compound  space group  case  theory  work function [eV]
CaCuP  P63/mmc, No. 194  (10-12) face  r2SCAN+rVV10  3.22
Pt3AgSn6  P-3m1  (10-14) surface  r²SCAN  4.31